Simulation summary

r2SCAN+U predicts that BaCrP$_2$O$_7$ (space group P-1, #2) has a net magnetic moment of 0.0 μB/atom.

DFT (r2SCAN) predicts that LuNbC2 (space group R-3m) has a net magnetic moment of 0.0 μB/atom.

hybrid DFT (HSE06) predicts that Ca$_3$SnF$_2$ (space group Cmcm, #63) has a net magnetic moment of 0.0 μB/atom.

DFT (r2SCAN) predicts that Zr$_5$RuSb$_2$ (space group I4/mcm, #140) has a net magnetic moment of 0.0 μB/atom.

r2SCAN+rVV10 gives ScOsB2 (space group Pnma) a net magnetic moment of 0.0 μB/atom.

OFR2 predicts that Zr$_4$N$_5$ (space group C2/m, #12) has a net magnetic moment of 0.0 μB/atom.

DFT (r2SCAN) predicts that La$_2$Mn$_3$CuGe$_4$ (space group P-4m2, #115) (remark: the magnetic order is undecided) has a net magnetic moment of 0.0 μB/atom.

r2SCAN+U gives Cs$_2$CoO$_3$ (space group Cmce, #64) a net magnetic moment of 0.0 μB/atom.